First-principles data

PBE0-D3(BJ)/SMD//B3LYP-D4 predicts that the Si-Si bond of the silicon cluster model SiH$_3$-SiH$_3$ undergoing oxidation by HO$_2$⁻ in aqueous solution (1 further explicit water, etchant at 1 mol/L, an alternative to the lowest path found, multistep oxidation) (remark: this method missed its lab check; with so few waters the barrier may be far off) has a Gibbs free energy barrier at 25 °C (largest rise from the reactants or any preceding minimum) of 35.1 kJ mol⁻¹. r2SCAN-D4/SMD//B3LYP-D4 gives HF$_2$⁻-induced Si-H bond rupture in the Si(GeH$_3$)$_3$-H cluster of SiGe, with NH$_4$⁺, in water (reactants plus 3 explicit H2O, preformed etchant complex conc. 1 M, associative mechanism) (remark: this method missed its lab check) a Gibbs free energy barrier at 25 °C (largest rise from the reactants or any preceding minimum) of 79.3 kJ mol⁻¹ and a log10 of the per-bond transition state theory rate in s⁻¹ at 25 °C with 1 M preformed etchant complex of -1.1. ωB97M-V/SMD//B3LYP-D4 gives the aqueous reaction of water with the SiGe model cluster SiH$_2$(GeH$_3$)-GeH$_3$ that breaks the Si–Ge bond (no further explicit waters, etchant at 1 mol/L, direct path with no adduct) (remark: this method missed its lab check; ωB97M-V's barriers for Ge and SiGe are far above those from measured etch rates) a Gibbs free energy barrier at 25 °C (largest rise from the reactants or any preceding minimum) of 161.1 kJ mol⁻¹ and a lg(k/s⁻¹) per bond from Eyring theory in pure H2O at 25 °C of -15.4. LC-ωPBE-D3(BJ)/SMD//B3LYP-D4 predicts that the hydrolytic ring opening of the silicon nitride model cluster SiF$_2$NH(SiH$_2$NH) at the Si–N bond of SiF$_2$-NH with H$_3$PO$_4$ assistance in aqueous solution (1 M etchant, 3 more waters treated explicitly, associative channel, distinct from the lowest-lying path found) (remark: this method missed its lab check; ωB97M-V's Si-N barriers are far below those from measured etch rates) has a Gibbs free energy barrier at 25 °C (largest rise from the reactants or any preceding minimum) of 87.1 kJ mol⁻¹. ωB97M-V/C-PCM//B3LYP-D4 gives Si-N cleavage by aqueous HF/H$_3$PO$_4$ in a Si(CH$_3$)(OH)$_2$-NHSiH$_3$ cluster representing SiCN (reactants plus 3 explicit H2O, preformed etchant complex conc. 1 M, associative mechanism) (remark: this method missed its lab check; ωB97M-V's Si-N barriers are far below those from measured etch rates) a Gibbs free energy barrier at 25 °C (largest rise from the reactants or any preceding minimum) of 34.8 kJ mol⁻¹ and a log10 of the per-bond transition state theory rate in s⁻¹ at 25 °C with 1 M preformed etchant complex of 6.7. DLPNO-CCSD(T)/CBS//B3LYP-D4 plus ωB97M-V/SMD solvation predicts that H$_3$PO$_4$-induced splitting of SiF$_3$-OSiH$_3$ (SiO$_2$ model cluster) at its Si–O bond under aqueous conditions (no added explicit water, 1 mol L⁻¹ etchant, associative reaction path) (remark: this method missed its lab check) has a Gibbs free energy barrier at 25 °C (largest rise from the reactants or any preceding minimum) of 62.0 kJ mol⁻¹ and a base-10 logarithm of the per-bond Eyring rate in s⁻¹ at 25 °C and an etchant concentration of 1 mol L⁻¹ of 1.9. PBE0-D3(BJ)/SMD//B3LYP-D4 gives aqueous oxalic acid attack on the Zn-O bond joining Zn(OH)(H$_2$O)$_2$ and OZn(OH)(H$_2$O)$_2$ in a cluster model of an In/Ga/Zn/Sn oxide like IGZO or ITO (3 additional explicit waters, etchant concentration 1 mol/L, via initial coordination of the entering group to the metal) (remark: this method missed its lab check; the metal has fewer neighbors than in many solids, so may react far more easily than its film; the metal may hold too few waters; ωB97M-V's barriers on metals are below measured ones; forms with a further bridge, which can be much lower, were left out) a Gibbs free energy barrier at 25 °C (largest rise from the reactants or any preceding minimum) of 23.9 kJ mol⁻¹ and a base-10 logarithm of the per-bond Eyring rate in s⁻¹ at 25 °C and an etchant concentration of 1 mol L⁻¹ of 8.6. ωB97M-V/SMD//B3LYP-D4 gives the aqueous oxidation of the Si-H bond of Si(CH3)3-H (a cluster model of hydrogen-rich SiC or SiCO) by HO2⁻ (extra explicit H2O: 3, etchant: 1 mol/L, reaction type: multistep oxidation) (remark: this method missed its lab check) a Gibbs free energy barrier at 25 °C (largest rise from the reactants or any preceding minimum) of 111.5 kJ mol⁻¹, a base-10 logarithm of the per-bond Eyring rate in s⁻¹ at 25 °C and an etchant concentration of 1 mol L⁻¹ of -6.7 and a log10 of the dilute-limit bimolecular TST rate constant per bond in M⁻¹ s⁻¹ at 25 °C of -6.7. r2SCAN-D4/SMD//B3LYP-D4 predicts that the aqueous cleavage of the Ge-O bond of GeF3-OSi(OH)3 (a cluster model of a silicate of Ge) by H3PO4 (3 further explicit waters, etchant at 1 mol/L, associative path) (remark: this method missed its lab check) has a Gibbs free energy barrier at 25 °C (largest rise from the reactants or any preceding minimum) of 54.5 kJ mol⁻¹ and a base-10 logarithm of the per-bond Eyring rate in s⁻¹ at 25 °C and an etchant concentration of 1 mol L⁻¹ of 3.2. r2SCAN-D4/SMD//B3LYP-D4 gives the Si–O bond-breaking reaction of the HF$_2$⁻ anion with the zirconium silicate cluster SiF$_3$-OZr(OH)$_3$ in water (1 M etchant, 3 more waters treated explicitly, associative channel, distinct from the lowest-lying path found) (remark: this method missed its lab check; the metal has fewer neighbors than in many solids, so may react far more easily than its film; the metal may hold too few waters; forms with a further bridge, which can be much lower, were left out) a Gibbs free energy barrier at 25 °C (largest rise from the reactants or any preceding minimum) of 58.0 kJ mol⁻¹. ωB97M-V/C-PCM//B3LYP-D4 gives the wet chemical oxidation of the Al-Sb bond in AlSb (cluster model AlCl2(H2O)-SbH2) by aqueous Br2 (3 extra explicit waters, c(etchant) = 1 mol/L, oxidation in one step) (remark: this method missed its lab check; rough, as its top isn't a saddle; the metal has fewer neighbors than in many solids, so may react far more easily than its film; the metal may hold too few waters; ωB97M-V's barriers on metals are below measured ones) a Gibbs free energy barrier at 25 °C (largest rise from the reactants or any preceding minimum) of 3.2 kJ mol⁻¹ and a base-10 logarithm of the per-bond Eyring rate in s⁻¹ at 25 °C and an etchant concentration of 1 mol L⁻¹ of 12.2. LC-ωPBE-D3(BJ)/SMD//B3LYP-D4 gives the cleavage of the Si–N bond of the silicon nitride cluster model SiF$_3$-N(SiH$_3$)$_2$ by H$_3$PO$_4$ in aqueous solution (1 extra explicit H2O, etchant concentration 1 mol/L, stepwise via adduct) (remark: this method missed its lab check; ωB97M-V's Si-N barriers are far below those from measured etch rates) a Gibbs free energy barrier at 25 °C (largest rise from the reactants or any preceding minimum) of 36.3 kJ mol⁻¹ and a base-10 logarithm of the per-bond Eyring rate in s⁻¹ at 25 °C and an etchant concentration of 1 mol L⁻¹ of 6.4.